Calculations on a Si atom (bonded to Ti of the surface) of intact adsorbed SiI4 on bare TiN(100) (coverage 0.86 per nm²) with r²SCAN on r²SCAN+rVV10 geometries (remark: partly dissociated, with a bond stretched by over 18%; at best metastable, as a reacted form is lower) yield a ground-state QTAIM charge of Si of 0.41 e, an atoms-in-molecules (AIM) charge on Si with the core vacancy present and its charge counted of 0.00 e and an increase in the adsorbate's Bader electron population with the core hole (an overestimate of the charge transfer) of 1.05. With r²SCAN on r²SCAN+rVV10 geometries, we obtain for a surface Si atom (bonded to 3 Co and Si, and to Co of the adsorbate; 0.1 Å above the adsorbate-free surface's top heavy atom) beside intact adsorbed Co2(CO)8 on clean CoSi₂(111) with the surface stacking sequence Si/Co/Si (adsorbed at a surface density of 0.91 × 10¹⁴ per cm²) (remark: at best metastable, as a reacted form is lower) a ground-state QTAIM charge of Si of 0.65 e and an atoms-in-molecules (AIM) charge on Si with the core vacancy present and its charge counted of -0.25 e. Calculations on a Si atom (in C4H9Si; bonded to 4 C) of reacted SiMe4 (split into C4H9Si (on Si) and 3 × H (on N)) on bare β-Si3N4(0001) (coverage 0.67 per nm²) with r²SCAN on r²SCAN+rVV10 geometries (remark: the surface is metastable, as it has a lower form; other products may be lower) yield a ground-state QTAIM charge of Si of 2.74 e, an atoms-in-molecules (AIM) charge on Si with the core vacancy present and its charge counted of 1.59 e and an increase in the adsorbate's Bader electron population with the core hole (an overestimate of the charge transfer) of 0.25. Calculations on a missing Sb atom paired with Si substituting for Sb (VSb–SiSb) in GaSb (charge +2, atom: Si with 4 Ga at 2.39 to 2.46 Å, part of the defect) with r²SCAN yield a Si Bader charge q (ground state) of -0.10 e. With r²SCAN on r²SCAN+rVV10 geometries, we obtain for a Si atom (in SiH; bonded to H, and to 3 Rh of the surface) of the adsorbed product of the step SiH2Cl* → SiH2* + Cl* (earlier: SiH2Cl2 dissociates at its bond to Cl) on bare Rh(111) (coverage 1.01 per nm²) (remark: the product may have lower forms) a ground-state QTAIM charge of Si of 1.62 e, an atoms-in-molecules (AIM) charge on Si with the core vacancy present and its charge counted of 0.43 e and an increase in the adsorbate's Bader electron population with the core hole (an overestimate of the charge transfer) of 1.86. Calculations on a surface Si atom (bonded to 3 Si, and to Mo of the adsorbate; 1.2 Å below the adsorbate-free surface's top heavy atom) beside reacted MoO2Cl2 (split into ClMoO2 (on Si) and Cl (on Si)) on Si(111)-2×2 with adatoms plus rest atoms, clean (adsorbed at a surface density of 0.65 × 10¹⁴ per cm²) with r²SCAN on r²SCAN+rVV10 geometries (remark: the real surface's full reconstruction is left out; other products may be lower) yield a ground-state QTAIM charge of Si of 0.20 e. With r²SCAN, we obtain for Bi on Hf's site in HfSiO4 (I41/amd) (charge -1, atom: Si with 4 O at 1.61 to 1.63 Å, 3.0 Å from the defect) a Si Bader charge q (ground state) of 3.19 e and a Δq_Bader(Si) relative to the pristine bulk of 0.00 e. Calculations on a Si atom (bonded to 3 H and N) of intact adsorbed SiH3(NMe2) on adsorbate-free Al (111) facet (adsorbed at a surface density of 0.91 × 10¹⁴ per cm²) with r²SCAN on r²SCAN+rVV10 geometries yield a ground-state QTAIM charge of Si of 2.69 e, an atoms-in-molecules (AIM) charge on Si with the core vacancy present and its charge counted of 1.74 e and an increase in the adsorbate's Bader electron population with the core hole (an overestimate of the charge transfer) of 0.61.